DFT results

GGA-PBE predicts that a neutral N vacancy (site 1 of 4) in Ge3Si3N8 [Imm2] (28-atom cell, from the pure elements) has a defect formation energy of 3.60 eV.

DFT-LDA gives a neutral Rb-on-Cs antisite (site 2 of 2) in Cs$_3$RbCl$_4$ [Cmmm, no. 65] (supercell size: 32 atoms, reference: pure elements) (remark: doubtful: it includes the strain energy of another functional's geometry) a defect formation energy of 0.26 eV.

PW91 predicts that a neutral H interstitial in Ga$_3$BAs$_4$ [P$\bar{4}$3m, no. 215] (supercell size: 32 atoms, reference: pure elements) (remark: doubtful: it includes the strain energy of another functional's geometry) has a defect formation energy of 0.79 eV.

GGA-PBE predicts that a neutral monovacancy in rhombohedral graphite (C) (referenced to the elemental phases, 32 atoms per supercell, biaxial ε$_∥$ = -0.75% in (0001)) (remark: doubtful: it includes the strain energy of another functional's geometry) has a defect formation energy of 7.87 eV. Measurements on C (graphite, P63/mmc) find a vacancy formation energy of 7 eV (experimental estimate).

SevenNet-0 (machine-learned potential) gives a neutral missing Zr atom (site 3 of 3) in HfZr$_3$NbN$_5$ [Cm, no. 8] (supercell size: 30 atoms, reference: pure elements) a defect formation energy of 2.41 eV.

GGA-PBE gives the neutral Co self-interstitial in Co$_3$NiSi$_8$ [Cmmm, no. 65] (supercell size: 24 atoms, reference: pure elements) (remark: doubtful: it includes the strain energy of another functional's geometry) a defect formation energy of 0.17 eV.

r²SCAN predicts that a neutral missing Cd atom (site 3 of 4) in Cd$_4$SSe$_3$ [P3m1, no. 156] (supercell size: 32 atoms, reference: pure elements) has a defect formation energy of 3.78 eV.

LAK gives a neutral S vacancy in Al4TeSe2S [P3m1] (32-atom cell, from the pure elements) (remark: doubtful: it includes the strain energy of another functional's geometry) a defect formation energy of 4.41 eV.

revPBE predicts that a neutral missing P atom in LaFe$_4$P$_{12}$ [Im$\bar{3}$, no. 204] (supercell size: 34 atoms, reference: pure elements) (remark: doubtful: it includes the strain energy of another functional's geometry) has a defect formation energy of 2.89 eV.

PBE+D3(BJ) predicts that a neutral O vacancy (site 3 of 3) in Cd5ZnO6 [P-3m1] (36-atom cell, from the pure elements) (remark: doubtful: it includes the strain energy of another functional's geometry) has a defect formation energy of 3.04 eV.

PBE+D3(BJ) gives a neutral H interstitial in BC$_2$As [Pmm2, no. 25] (referenced to the elemental phases, 32 atoms per supercell, biaxial ε$_∥$ = +1% in (100)) (remark: doubtful: it includes the strain energy of another functional's geometry) a defect formation energy of 0.09 eV.

PET-OMAD-S+D3(BJ) (machine-learned potential) predicts that a neutral missing Ga atom (site 3 of 3) in InGa$_3$Se$_3$S [P3m1, no. 156] (supercell size: 32 atoms, reference: pure elements) has a defect formation energy of 2.26 eV.

rev-vdW-DF2 predicts that a neutral missing Se atom (site 4 of 4) in W$_3$MoSe$_4$Te$_4$ [P3m1, no. 156] (supercell size: 36 atoms, reference: pure elements) has a defect formation energy of 3.58 eV.

GGA-PBE predicts that a neutral S vacancy (site 3 of 7) in HfSn3S7Se [P3m1] (36-atom cell, from the pure elements) (remark: doubtful: it includes the strain energy of another functional's geometry) has a defect formation energy of 1.17 eV.

LAK predicts that the neutral F self-interstitial in LiAsF$_6$ [R$\bar{3}$, no. 148] (supercell size: 32 atoms, reference: pure elements) (remark: doubtful: it includes the strain energy of another functional's geometry) has a defect formation energy of 0.96 eV.

SevenNet-0+D3(BJ) (machine-learned potential) gives a neutral missing Ge atom in GeSe$_2$ [I$\bar{4}$2d, no. 122] (Se-rich environment, 24 atoms per supercell) a defect formation energy of 1.06 eV.